Simulation summary

Formula & Symmetry & System & Method & Remark & Result \\
\hline
ordered W0.5Mo0.5Se2 & Cmm2 & hydrogen at an interstitial site, growth conditions giving the lowest defect formation energy & r²SCAN+rVV10 with HSE06 band edges & further charges may be stable & energy of formation for net charge +1 with the electron chemical potential at the VBM 0.84 eV; energy of formation for net charge 0 with the electron chemical potential at the VBM 1.86 eV \\
rock salt CaSe & Fm-3m & selenium vacancy defect, growth conditions giving the lowest defect formation energy & r²SCAN+rVV10 with HSE06 band edges & further charges may be stable & energy of formation for net charge +2 with the electron chemical potential at the VBM -2.97 eV; energy of formation for net charge +1 with the electron chemical potential at the VBM -1.78 eV; energy of formation for net charge 0 with the electron chemical potential at the VBM 0.54 eV \\
LaZn2AlGe & P4/nmm & (001) surface plane, a half-occupied layer of La termination above Zn & DFT (r2SCAN) & - & E_vac − EF 2.5 eV \\
Ag2InAlTe4 & I-4 & nickel incorporated on the indium sublattice & r²SCAN+rVV10 with HSE06 band edges & - & no. of unpaired e⁻ (charge 0) 3; no. of unpaired e⁻ (charge -1) 2 \\
WS2 & P-6m2 & oxygen incorporated on the sulfur sublattice, 2g site at (0, 0, 0.4), under growth conditions most favorable to the defect & r²SCAN+rVV10 with HSE06 band edges & - & defect formation energy at mid-gap 0.45 eV \\
CuHg2AlSe4 & I-4 & selenium vacancy defect, growth conditions giving the lowest defect formation energy & r²SCAN+rVV10 with HSE06 band edges & further charges may be stable & energy of formation for net charge +2 with the electron chemical potential at the VBM 1.10 eV; energy of formation for net charge 0 with the electron chemical potential at the VBM 1.42 eV; energy of formation for net charge -1 with the electron chemical potential at the VBM 2.60 eV; energy of formation for net charge -2 with the electron chemical potential at the VBM 3.48 eV \\
B-Nb2O5 & C2/c & indium incorporated on the niobium sublattice & r²SCAN with HSE06 band edges & further charges may be stable & (-/2-) CTL above the VBM 1.12 eV; (-/2-) CTL below the CBM 2.95 eV \\
witherite (BaCO3) & - & potassium incorporated on the barium sublattice, growth conditions giving the lowest defect formation energy & r²SCAN with HSE06 band edges & further charges may be stable & energy of formation for net charge 0 with the electron chemical potential at the VBM 0.79 eV; energy of formation for net charge -1 with the electron chemical potential at the VBM 2.39 eV \\